Simulation summary

GGA-PBEsol run on SrCd2PAs (P4mm), Ag substituting for Cd, 12.5% Ag finished: lattice parameter a = 4.329 angstrom, length of lattice vector c = 7.115 angstrom, avg. dopant–NN distance (8 neighbors) = 2.840 angstrom, relative change in mean atomic volume = -1.386 %
LAK run on AgCu5Sn2 (Amm2) finished: N(E) within ~0.4 eV of EF = 0.245 states/eV per atom